According to r2SCAN+rVV10, AgIrP2Se6 (P-31c) has a calculated density of 6.00 g/cc and an atomisation energy per atom of 3.61 eV per atom.
At the r²SCAN level, NaBaH3 (Imma) shows a magnetic moment of 0.0 μB/atom.